Calculated properties

fully strained Al<sub>0.25</sub>Ga<sub>0.75</sub>N epilayer on GaN(0001), N atom (bonded to 4 Ga at 1.86 to 2.01 Å; 3.2 Å from the defect's centre; 3.5 Å into the GaN from the interface at the N face (000-1) of GaN) at an N vacancy (charge +3; 3.6 Å into the GaN from the interface at the N face (000-1) of GaN) in a stack
functional: DFT-HSE06
remark: one small model of the interface; the alloy is an ordered stand-in
q<sub>IAO</sub>(N) in the ground state: -0.84 e

Si3N4 on the polar faces of Al0.25Ga0.75N, N atom (bonded to 2 Al at 1.88 to 1.90 Å and 1 Ga at 1.92 Å; 0.0 Å from the defect's centre; 1.0 Å into the Al0.25Ga0.75N from the interface at the N face (000-1) of Al0.25Ga0.75N) at an N dangling bond (backed by two Al and one Ga) (charge 0; spin moment 1 μB; 1.0 Å into the Al0.25Ga0.75N from the interface at the N face (000-1) of Al0.25Ga0.75N) in a stack
functional: DFT-HSE06
remark: one small model of the interface
q<sub>IAO</sub>(N) in the ground state: -0.69 e

nitrided SiO<sub>2</sub>/4H-SiC(11-20), N atom (bonded to 1 H at 1.03 Å and 3 Si at 1.84 to 1.87 Å; bonded to the added H; 1.1 Å into the 4H-SiC from the interface) at interstitial H (charge +1; 1.9 Å into the 4H-SiC from the interface) in a stack
functional: DFT-HSE06
remark: one small model of the interface
q<sub>IAO</sub>(N) in the ground state: -0.91 e